* monoclinic Ga2O3, point defect Cr_{Ga}, 4-coordinate Ga site, mean Ga–O bond length 1.84 Å, spin-only moments 0 μB (charge +3) and 1 μB (charge +2): HSE06 (remark: the host also self-traps holes; such barriers missed their lab check, and real ones can be far lower) classical hole capture barrier at charge +2 from the configuration coordinate diagram 0.15 eV, Marcus activation energy for hole capture by the defect in charge state +2 0.15 eV
* β-Si3N4, C_{Si}–H_{i} center, spin state with total moment 0 μB for defect charge -1 and 1 μB for defect charge -2: HSE06 (remark: it has rearranged away from the named sites; one charge is never the lowest (negative U); one vibration describes it poorly; from an extrapolated curve; such barriers missed their lab check, and real ones can be far lower) classical barrier for electron capture at charge state -1 (configuration-coordinate diagram) 0.43 eV, Marcus barrier height for electron trapping at the defect with charge -1 0.19 eV, Marcus activation energy for hole capture by the defect in charge state -2 0.87 eV
* quartz (SiO2) (P3_221), As_{Si}–V_{O} center, total spin moment of 0 μB in the +1 charge state and 1 μB in the 0 charge state, with a metastable structure in the 0 charge state: r2SCAN (remark: one vibration describes it poorly; from an extrapolated curve; such barriers missed their lab check, and real ones can be far lower) classical barrier for electron capture at charge state +1 (configuration-coordinate diagram) 0.11 eV, Marcus barrier height for electron trapping at the defect with charge +1 0.03 eV, Marcus activation energy for hole capture by the defect in charge state 0 0.12 eV
* InGaZnO4 (P2/m), point defect Zn_{In}, cations ordered, In site, first shell of 6 O with mean distance 2.19 Å, m_tot = 2 μB at q = +1 and 1 μB at q = 0: HSE06 (remark: such barriers missed their lab check, and real ones can be far lower) classical barrier for electron capture at charge state +1 (configuration-coordinate diagram) 1.66 eV, classical hole capture barrier at charge 0 from the configuration coordinate diagram 0.08 eV
* 4H-SiC (P63mc), Mg on Si's site, on the quasi-cubic site of Si, net spin 1 μB at charge -1 and 0 μB at charge -2: HISS (remark: from an extrapolated curve; such barriers missed their lab check, and real ones can be far lower) classical hole capture barrier at charge -2 from the configuration coordinate diagram 0.65 eV
* alpha-Al2O3 (R-3c), point defect V_{Al}, total spin moment of 2 μB in the +1 charge state and 3 μB in the 0 charge state, with a metastable structure in the +1 charge state: r2SCAN (remark: may be a broken-symmetry spin state; the spin is unsure; such barriers missed their lab check, and real ones can be far lower) classical hole capture barrier at charge 0 from the configuration coordinate diagram 0.06 eV, Marcus activation energy for hole capture by the defect in charge state 0 0.06 eV
* zinc-blende SiGe, point defect Mn_{i}, alloy with ordered site occupancy, spin-only moment 5 μ_B at charge state +2, 4 μ_B at charge state +1: HSE06 (remark: the carrier changes its orbital on the way; from an extrapolated curve; such barriers missed their lab check, and real ones can be far lower) classical barrier for electron capture at charge state +2 (configuration-coordinate diagram) 0.95 eV
* diamond cubic Si (Fd-3m), point defect Sc_{Si}, total spin moment of 0 μB in the +1 charge state and 1 μB in the 0 charge state, with a metastable structure in the +1 charge state: HISS (remark: such barriers missed their lab check, and real ones can be far lower) classical hole capture barrier at charge 0 from the configuration coordinate diagram 0.05 eV
* diamond-cubic Ge, C_{Ge}–V_{Ge} center, spin state with total moment 1 μB for defect charge -1 and 2 μB for defect charge -2: HSE06 (remark: the spin is unsure; depends on the cell's size; such barriers missed their lab check, and real ones can be far lower) classical barrier for electron capture at charge state -1 (configuration-coordinate diagram) 0.14 eV, Marcus barrier height for electron trapping at the defect with charge -1 0.23 eV
* monoclinic HfO2, F_{O}–H_{i} center, O site with Hf coordination number 3 and average bond distance 2.08 Å, supercell moment 1 μB for charge +1, 0 μB for charge 0, metastable atomic arrangement for charge +1: HISS (remark: one charge is never the lowest (negative U); one vibration describes it poorly; such barriers missed their lab check, and real ones can be far lower) classical barrier for electron capture at charge state +1 (configuration-coordinate diagram) 0.29 eV, Marcus barrier height for electron trapping at the defect with charge +1 0.32 eV
* HfZrO4 (Pc), point defect Co_{Hf}, spin state with total moment 4 μB for defect charge -1 and 3 μB for defect charge -2: HSE06 (remark: a real capture probably passes through an excited state; from an extrapolated curve; such barriers missed their lab check, and real ones can be far lower) classical barrier for electron capture at charge state -1 (configuration-coordinate diagram) 1.43 eV
* zinc-blende GaP (F-43m), Au on Ga's site, net spin 3 μB at charge +1 and 2 μB at charge 0: HISS (remark: the spin is unsure; such barriers missed their lab check, and real ones can be far lower) classical hole capture barrier at charge 0 from the configuration coordinate diagram 0.00 eV, Marcus activation energy for hole capture by the defect in charge state 0 0.00 eV
* wurtzite GaN (P63mc), F on N's site next to a vacancy of Ga, net spin 2 μB at charge +1 and 1 μB at charge 0: DD-r2SCAN (remark: the spin is unsure; from an extrapolated curve; such barriers missed their lab check, and real ones can be far lower) classical barrier for electron capture at charge state +1 (configuration-coordinate diagram) 1.14 eV
* C (Fd-3m), Ga on C's site, net spin 1 μB at charge 0 and 0 μB at charge -1: DD-r2SCAN (remark: from an extrapolated curve; such barriers missed their lab check, and real ones can be far lower) classical hole capture barrier at charge -1 from the configuration coordinate diagram 1.19 eV
* rutile TiO2 (P42/mnm), Ag on Ti's site, net spin 0 μB at charge -1 and 1 μB at charge -2, in a metastable form at charge -2: r2SCAN (remark: the spin is unsure; a lower electronic state was found; depends on the cell's size; such barriers missed their lab check, and real ones can be far lower) classical barrier for electron capture at charge state -1 (configuration-coordinate diagram) 0.12 eV, Marcus barrier height for electron trapping at the defect with charge -1 0.16 eV
* monoclinic ZrO2 (P2_1/c), point defect Te_{O}, 3-coordinate O site, mean O–Zr bond length 2.09 Å, spin-only moments 1 μB (charge +1) and 0 μB (charge 0): HSE06 (remark: it has rearranged away from the named sites; one charge is never the lowest (negative U); the host also self-traps holes; from an extrapolated curve; such barriers missed their lab check, and real ones can be far lower) classical hole capture barrier at charge 0 from the configuration coordinate diagram 1.10 eV